Simulation summary

We ran r2SCAN on Pd14ZnBi (P4/mmm) and found that its mean Bader basin volume (Pd) is 15.5 Å³, its mean Bader basin volume (Zn) is 11.6 Å³ and its mean Bader basin volume (Bi) is 17.1 Å³.
When RbLuBeF6 (P21/m) is calculated with r2SCAN, the volume is 13.3 Å³ per atom.
We ran r2SCAN+rVV10 on NaInGe2Cl8 (P-1) and found that its electron mass within layers is 2.7 m_e, its electron density of states mass is 5.0 m_e, its effective density of conduction states at 300 K is 2.8e+20 per cm³, its distance to the next conduction band is 1.04 eV, its hole mass is 2.1 m_e and its hole mass within layers is 2.6 m_e.
We ran r2SCAN on BaSi(AsO4)2 (C2/m) and found that its electrons per atom (filled shells, Ba 5p) is 6.0, its band centre from the valence band top (filled shells, Ba 5p) is -10.20 eV, its electrons per atom (filled shells, Si 3p) is 0.9, its band centre from the valence band top (filled shells, Si 3p) is -6.25 eV, its electrons per atom (filled shells, As 4s) is 0.5 and its band centre from the valence band top (filled shells, As 4s) is -9.03 eV.
When Cs3BaMg2Br9 (P-3m1) is calculated with r2SCAN with spin–orbit coupling, the valence spin splitting is 0.00 meV, the valence spin splitting coefficient α is 0.00 eV Å, the conduction spin splitting is 0.00 meV and the conduction spin splitting coefficient α is 0.00 eV Å.
We ran r2SCAN on Sr5AuZn4 (P4/mmm) and found that its interband ε2 (3 eV) is 4.4 and its interband ε2 (5 eV) is 5.0.
When La2Zn3Al5 (P-4m2) is calculated with r2SCAN, the nearest neighbours (Zn–Al) is 2.48 Å, the nearest neighbours (Zn–Zn) is 2.55 Å, the nearest neighbours (Al–Al) is 2.66 Å and the nearest neighbours (La–Al) is 3.27 Å.
We ran r2SCAN+rVV10 shifted to the HSE06 gap on CaSb2F8 (C2/m) and found that its onset of direct absorption at 1 per μm is 6.15 eV, its theoretical onset above band gap is 0.33 eV, its onset of direct absorption at 10 per μm is 6.36 eV, its direct absorption at 589 nm is 0.00 per μm and its efficiency of an ideal solar cell 0.5 μm thick by direct absorption is 0.0 %.
We ran r2SCAN on La8Ir5Ag (I-4) and found that its nearest neighbours (La–Ir) is 2.81 Å and its nearest neighbours (La–Ag) is 3.06 Å.
We ran r2SCAN on Ba3Sr6Ag (P21/m) and found that its mean Bader basin volume (Ba) is 61.1 Å³, its mean Bader basin volume (Sr) is 50.5 Å³ and its mean Bader basin volume (Ag) is 54.3 Å³.
When VRh2Ir8 (C2/m) is calculated with r2SCAN, the colour CIELAB (L*) is 89, the colour CIELAB (a*) is 0.00, the colour CIELAB (b*) is 1 and the colour CIELAB (C*) is 1.
When RbK2US4 (P2/m) is calculated with r2SCAN+rVV10, the volume is 29.2 Å³ per atom.